{"compound": "zinc-blende InP", "space_group": "F-43m", "system": "Mg on In's site next to P on In's site, charge -1, C1 symmetry", "method": "RPBE at r2SCAN's lattice", "remark": "further local modes may be missing", "mean P–P distance (defect P to 3 neighbours, 64-site cell, 1 k-point) [Å]": 2.261, "average Mg–P bond length (3 bonds of the defect Mg, 64-site supercell, single k-point) [Å]": 2.515}
{"compound": "amorphous In-Zn-O with In:Zn = 1:1", "system": "In atom (bonded to 5 O and 1 H; to 6 O without the defect; 2.00 Å from the defect) at an O vacancy holding one H (charge +1; as H on metal; the missing O was bonded to 1 In and 3 Zn; nearest metals Zn at 2.0 Å, In at 2.2 Å, Zn at 2.3 Å, In at 3.0 Å and Zn at 3.1 Å)", "method": "DFT (r2SCAN)", "remark": "not checked against measurements; a learned potential made the glass; includes a lasting rearrangement of the glass; without the cell's charged background, about 0.2 eV higher per unit of positive charge; with the core hole its sign may differ", "initial-state In 1s core-level shift (CLS) from the mean In binding energy in the defect-free film [eV]": 0.52, "initial-state In 1s core-level shift (CLS) from the same atom's binding energy in the pristine structure [eV]": 0.43}
{"compound": "amorphous In-Ga-Zn-O (In:Ga:Zn = 2:1:3)", "system": "H atom (of a hydroxyl; nearest O at 0.987 and 1.84 Å; its O has Ga at 2.02 Å (which has 6 O), Zn at 2.08 Å (4 O)) at interstitial H (charge +1; as a hydroxyl; nearest metals Zn at 2.3 Å, Ga at 2.5 Å, Ga at 2.6 Å, In at 2.6 Å and In at 2.9 Å)", "method": "HSE06 on r2SCAN geometries", "remark": "such values missed their lab check, which had only other elements; a learned potential made the glass", "C_Q(²H) [MHz]": 0.227, "quadrupole asymmetry parameter η": 0.03}
{"compound": "aqueous cleavage of the Ge-Ge bond of Ge(OGeH3)3-GeH3 (a cluster model of germanium under its native oxide) by HF", "system": "explicit solvation by 3 further H2O, 1 mol dm⁻³ etchant, by an associative mechanism", "method": "LC-ωPBE-D3(BJ)/SMD//B3LYP-D4", "remark": "this method missed its lab check", "ΔGRC relative to isolated reactants (T = 25 °C) [kJ mol⁻¹]": 15.9, "first transition-state Gibbs energy referenced to infinitely separated reactants (germanium–fluorine bond formation and 2 hydrogen transfers, 25 °C) [kJ mol⁻¹]": 50.7, "ΔG of the first intermediate (adduct) vs. separated reactants at 25 °C [kJ mol⁻¹]": 53.8, "Gibbs free energy of TS2 (Ge–Ge bond cleavage) relative to the separated reactants at 25 °C [kJ mol⁻¹]": 171.1, "ΔG(separated reactants → Int2) at 25 °C, with the bond cleaved and a new substituent on the central atom [kJ mol⁻¹]": 154.7, "Gibbs energy ΔG of transition state 3 (involving 2 hydrogen transfers) at 25 °C referenced to the reactants at infinite separation [kJ mol⁻¹]": 150.9}
{"compound": "hexagonal GaN", "system": "B_{Ga}-B_{Ga} complex, charge +1, C1 symmetry, atom: the defect's B with the shorter distance to its nearest N, with 3 N as neighbours", "method": "DFT (r2SCAN)", "remark": "further local modes may be missing", "highest local vibrational mode (LVM) frequency with only this atom allowed to move [cm^-1]": 818, "single-atom vibrational frequency along the axis of intermediate stiffness with all other atoms frozen [cm^-1]": 806, "single-atom vibrational frequency in the softest direction with all other atoms frozen [cm^-1]": 647}
{"compound": "WH(O)Cl3 + BH3 → WH2(O)Cl2 + BH2Cl (gas-phase ligand exchange)", "method": "ωB97M-V//ωB97X-D3(BJ)", "remark": "not checked against measurements", "enthalpy change of the reaction at 298 K [kJ mol⁻¹]": -34.8, "Gibbs free energy of reaction at 100 °C and 1 bar [kJ mol⁻¹]": -41.6, "Gibbs free energy of reaction at 200 °C and 1 bar [kJ mol⁻¹]": -43.3, "Gibbs free energy of reaction at 300 °C and 1 bar [kJ mol⁻¹]": -45.0, "Gibbs free energy of reaction at 400 °C and 1 bar [kJ mol⁻¹]": -46.6}
{"compound": "amorphous Ga-Zn-O with Ga:Zn = 5:1", "system": "Ga atom (bonded to 4 O; 3.68 Å from the defect) at an O vacancy holding two H (charge 0; as two H on metals; the missing O was bonded to 3 Ga; nearest metals Ga at 1.9 Å, Ga at 2.1 Å, Ga at 2.6 Å, Ga at 3.0 Å and Ga at 3.4 Å)", "method": "HSE06 on r2SCAN geometries", "remark": "such values missed their lab check; a learned potential made the glass", "⁷¹Ga quadrupole coupling constant (C_Q) [MHz]": -19.0}
{"compound": "chlorine outdiffusion at silicon-terminated tetragonal MoSi2(112)", "system": "Cl_sub → Cl_ads at 1.2 atoms nm⁻², minimum-energy sites, subsurface site taken within the first 2.15 Å", "method": "rev-vdW-DF2", "remark": "not checked against measurements; a host atom moved far off its site; metastable, as a structure with a displaced host atom lies over 1 eV lower; a lower route may have been missed; the saddle leads to a state with a displaced host atom; not the effective barrier, as the route passes a lower minimum that would trap the atom", "ETS − EIS without zero-point energy [eV]": 0.08}
{"compound": "Ru2Al3", "space_group": "I4/mmm", "system": "Si migration by the vacancy mechanism, starting from Si on Ru's site and a vacancy of Ru, whose lowest pair has Si moved to Al's site", "method": "RPBE on r2SCAN geometries", "remark": "not checked against measurements; an upper bound; activation energies built on it missed their lab check", "activation energy for migration within the (001) plane [eV]": 2.97, "E_saddle,max (solute hops) − E_min (solute–vacancy pair) [eV]": 2.66}
{"compound": "HfS2 (P-3m1) with Br on 2.08% of the S sites (6.2×10²⁰ cm⁻³)", "system": "bulk layered crystal, periodic array of neutral dopants, at the undoped r2SCAN+rVV10 lattice, no spin-orbit coupling", "method": "HSE06 on r2SCAN+rVV10 geometries", "remark": "this method missed its lab check", "theoretical change in the gap between the host-like VBM and CBM on doping [eV]": 0.007}
{"compound": "NTi", "space_group": "#225", "system": "B randomly substituted for N, N-site fraction 6%, overall site fraction 2.9/100", "method": "DFT-PBEsol", "shortest B–B distance [Å]": 2.97, "shortest B–N distance [Å]": 2.98, "shortest B–Ti distance [Å]": 2.12, "shortest N–N distance [Å]": 2.94, "shortest N–Ti distance [Å]": 2.08, "shortest Ti–Ti distance [Å]": 2.94}
{"compound": "bare Cu(111)", "system": "C atom (bonded to 3 H and N; one of 6 alike) of intact adsorbed HfCp(NMe2)3, coverage 0.67 per nm²", "method": "RPBE ΔSCF on r2SCAN+rVV10 geometries", "remark": "not checked against measurements", "C 1s CLS (ref.: C bonded to 3 H and N in HfCp(NMe2)3 gas, WF of adsorbate-free surface added) [eV]": -0.47}
{"compound": "CH2C on Si/Ti-terminated Ti5Si3(0001)", "method": "rev-vdW-DF2", "remark": "the program warned about an electronic state; an adsorbed atom has sunk below the surface", "adsorption-induced work function change at a coverage of one adsorbate per 1.44 nm² [eV]": -0.19, "highest harmonic wavenumber of the adsorbate [cm^-1]": 2639}
{"compound": "amorphous Ga-Zn oxide (Ga:Zn = 1:2)", "system": "O atom (bonded to 1 Ga and 3 Zn at 1.87 to 2.15 Å) (the lower in coupling of 2 such), defect-free, quenched sample 5", "method": "DFT (r2SCAN)", "remark": "such values missed their lab check; a learned potential made the glass", "NQCC C_Q for ¹⁷O [MHz]": -3.47, "quadrupole asymmetry parameter η": 0.12}
{"compound": "diffusion of the pair of substitutional In and a vacancy on Ni sites in bulk CsCl-type NiAl", "method": "DFT (r2SCAN)", "remark": "not checked against measurements", "migration energy barrier [eV]": 2.74}
{"compound": "α-cristobalite SiO2(101) with 4.9 single silanols per nm²", "system": "band of the O-H stretch of weakly hydrogen-bonded OH bonded to Hf and Si (one mode per cell) at the reacting site after the step O-HfBr3* + NH3 → O-HfBr2(NH2)* + HBr (earlier: HfBr4 binds at O-H and loses Br as HBr), 1.6 nm² cell", "method": "rev-vdW-DF2", "remark": "such values missed their lab check in r2SCAN+rVV10; the product may have lower forms", "harmonic wavenumber [cm^-1]": 3539}